Calculated properties

[PBE0-D3(BJ)//ωB97X-D3(BJ)] the gas-phase dissociative electron attachment e⁻ + Ga(OMe)3 → Ga(OMe)2 + OCH3⁻ (remark: not checked against measurements): thermochemical reaction threshold ΔE(0 K) = 2.08 eV
[ωB97M-V//ωB97X-D3(BJ)] the gas-phase dissociative electron attachment e⁻ + CH2ClI → CHClI + H⁻ (remark: not checked against measurements): thermochemical reaction threshold ΔE(0 K) = 3.31 eV
[B2GP-PLYP-D3(BJ)//ωB97X-D3(BJ)] fragmentation of a free PS molecule into the P⁻ anion and atomic sulfur upon electron capture (remark: not checked against measurements): thermochemical reaction threshold ΔE(0 K) = 3.72 eV
[r2SCAN-D4//ωB97X-D3(BJ)] the gas-phase ion-pair formation e⁻ + HfH(NMe2) → Hf(NMe2)⁺ + H⁻ + e⁻ (remark: not checked against measurements; the spin-orbit correction may lower a closed shell slightly too much): thermochemical reaction threshold ΔE(0 K) = 8.17 eV
[PBE0-D3(BJ)//ωB97X-D3(BJ)] gas-phase ion-pair formation e⁻ + Ti(OEt)3 → Ti(OEt)2⁺ + OEt⁻ + e⁻ (remark: not checked against measurements): thermochemical reaction threshold ΔE(0 K) = 9.21 eV
[PBE0-D3(BJ)//ωB97X-D3(BJ)] gas-phase dissociative electron attachment e⁻ + Et2O → CH3CH2OCH2CH2⁻ (as loosely held pieces) + H, parent molecule: diethyl ether (remark: not checked against measurements): thermochemical reaction threshold ΔE(0 K) = 3.22 eV
[ωB97M-V//ωB97X-D3(BJ)] gas-phase dissociative ionization e⁻ + LaCl3(SMe2) → LaCl3⁺ + Me2S + 2 e⁻ (remark: not checked against measurements): thermochemical reaction threshold ΔE(0 K) = 11.19 eV
[ωB97M-V//ωB97X-D3(BJ)] gas-phase dissociative ionization e⁻ + InBr3(NCMe) → InBr3⁺ + MeCN + 2 e⁻, NCMe: acetonitrile (remark: not checked against measurements): thermochemical reaction threshold ΔE(0 K) = 11.04 eV
[r2SCAN-D4//ωB97X-D3(BJ)] gas-phase dissociative electron attachment e⁻ + TaCl4(dmae) → TaCl4 + dmae⁻, dmae: 2-dimethylaminoethoxo (remark: not checked against measurements): thermochemical reaction threshold ΔE(0 K) = 3.14 eV
[PBE0-D3(BJ)//ωB97X-D3(BJ)] gas-phase dissociative electron attachment e⁻ + GaCl2(OiPr) → GaCl(OiPr) + Cl⁻ (remark: not checked against measurements): thermochemical reaction threshold ΔE(0 K) = 0.61 eV
[r2SCAN-D4//ωB97X-D3(BJ)] gas-phase dissociative ionization e⁻ + InMe2(nBu) → InMe(nBu) + CH3⁺ + 2 e⁻ (remark: not checked against measurements): thermochemical reaction threshold ΔE(0 K) = 12.57 eV
[CCSD(T)//ωB97X-D3(BJ)] dissociative electron attachment to gas-phase ScO(OH) forming OH⁻ and ScO (remark: not checked against measurements): thermochemical reaction threshold ΔE(0 K) = 2.99 eV